First-principles data

Q: What does hybrid DFT (HSE06) give for Mn2Ni4PtPd [Pmmm] (+0.75% biaxial strain in the (001) plane)?
A: The total magnetic moment per atom is 1.50 μ_B/atom.

Task: estimate the DFT (r2SCAN) result for tetragonal NbCrN [#129] (+1% axial strain in the [110] direction).
Answer: average DOS within approximately ±0.2 eV of the Fermi level 0.371 states/eV per atom, strain energy Es 2.114 meV per atom and uniaxial stress (tension positive) 6.148 GPa

Task: estimate the DFT (PBEsol) result for tetragonal MnCo3Pt2Ni2 [#115].
Answer: lattice constant a 3.632 Å, cell parameter along the c axis 7.246 Å, ρ 12.84 g/cm³ and mean NN distance 2.533 Å

Task: estimate the DFT-LDA result for trigonal Hf2SnSSe5 [#156] (-1% isotropic strain within the (0001) plane).
Answer: computed electronic band gap 0.17 eV

Q: What does DFT (PBEsol) give for tetragonal Sc4ZrN5 [#87] (+1% isotropic strain within the (100) plane)?
A: The average DOS within approximately ±0.2 eV of the Fermi level is 0.144 states/eV per atom, the strain energy Es is 3.537 meV per atom and the average in-plane stress (tensile positive) is 4.937 GPa.

Q: What does DFT (PBEsol) give for epsilon-iron monosilicide?
A: The softest optical mode frequency at q = 0 (negative if unstable) is 212.6 1/cm.

Task: estimate the DFT (r2SCAN) result for trigonal Hf3Ta2WN6 [#156] (-1.5% axial strain in the [11-20] direction).
Answer: R(589 nm) 38.03 %, real refractive index (589 nm) 3.060, imaginary part of the refractive index at 589 nm 1.808, real refractive index (193 nm) 2.550 and imaginary part of the refractive index at 193 nm 1.551

Task: estimate the SOGGA11 result for Hg2Pb2SSe3 [P3m1].
Answer: reciprocal of the direction-averaged inverse hole effective mass 1.277 mₑ

Q: What does DFT (PBEsol) give for rhombohedral Sc4Ag2HgAl [#166]?
A: The average volume per atom is 19.7 Å3/atom.

Q: What does vdW-DF2 give for tetragonal MgY3Ga2 [#123]?
A: The formation energy per atom is -0.39 eV atom⁻¹.

Task: estimate the N12 result for GaAl2N2As [P3m1].
Answer: formation energy per atom -0.49 eV atom⁻¹

Task: estimate the DFT (PBEsol) result for cubic YNiSb [#216] (+0.8% isotropic strain within the (001) plane) (remark: doubtful: the gap is so narrow that the bands may be inverted).
Answer: reciprocal of the direction-averaged inverse hole effective mass 0.261 mₑ

Task: estimate the DFT (PBEsol) result for rhombohedral TiMoCN [#160].
Answer: formation energy per atom -0.84 eV atom⁻¹

Task: estimate the DFT (r2SCAN) result for monoclinic YAgSe2 [#12] (in the YAgS2 lattice).
Answer: mean NN distance 2.622 Å and average nearest-neighbor distance at the 5-coordinate Se site 2.730 Å

Task: estimate the HSEsol result for an isolated sheet of zinc(II) chloride (ZnCl2) (biaxial strain ε∥ = +1.5%).
Answer: electron affinity (EA) 2.75 eV

Task: estimate the hybrid DFT (HSE06) result for Ba4Pt2AuZn [P-6m2] (+2.4% biaxial strain in the (11-20) plane, other dimensions held).
Answer: average DOS within approximately ±0.2 eV of the Fermi level 0.539 states/eV per atom